Calculated properties

We ran HSE06 on an Al vacancy near the interface of SiO2 on the polar faces of Al0.25Ga0.75N (3.9 Å into the Al0.25Ga0.75N from interface 2, the N face, (000-1), of Al0.25Ga0.75N against SiO2, at a site bonded to 4 N) (remark: one site in one model; not converged with the cell's size; this method missed its lab check) and found that its energy of the 0/-2 transition level relative to the valence-band edge of Al0.25Ga0.75N is 1.68 eV, its distance below the Al0.25Ga0.75N CBM of the Fermi level at which charge states 0 and -2 have equal formation energy is 2.04 eV, its 0/-2 CTL referenced to the VBM of amorphous SiO2 is 2.61 eV and its depth of the (0/-2) defect level below the conduction band edge of amorphous SiO2 is 4.86 eV. When a substitutional P at the Si dangling-bond site (three N neighbours) near the interface between Si3N4 and the polar faces of Al0.25Ga0.75N (5.1 Å deep in a-Si3N4 on N-face Al0.25Ga0.75N (000-1), interface 2) is calculated with TASK (remark: one site in one model; a metastable level in HSE06; the defect moves or rebonds away from this site; a nearby site is lower; a lower state of another sort isn't counted; the same calculation in HSE06 missed its lab check), the energy of the +2/+1 transition level relative to the valence-band edge of Al0.25Ga0.75N is 1.10 eV. We ran r²SCAN on an O vacancy with added NH near the interface of Al2O3 on Al0.25Ga0.75N(0001) (0.8 Å deep in a-Al2O3 on Ga-face Al0.25Ga0.75N (0001), interface 1) (remark: one site in one model; a metastable level in HSE06; the glass itself may hold the carrier; the same calculation in HSE06 missed its lab check) and found that its energy of the +2/+1 transition level relative to the valence-band edge of Al0.25Ga0.75N is 0.10 eV.